| Crystal | Symmetry | Theory | Mixing enthalpy with respect to I-42m Cu2GaAlTe4 and I-42m Ag2GaAlTe4 [meV atom⁻¹] |
|---|---|---|---|
| AgAlCuGaTe4 | No. 5 | DFT-HSE06 | 3.909 |